Within DFT (HSE06), NiCdO2 in R-3m (start: HSE06) is found to have a band gap of the HSE06 run from which G0W0 starts of 1.82 eV.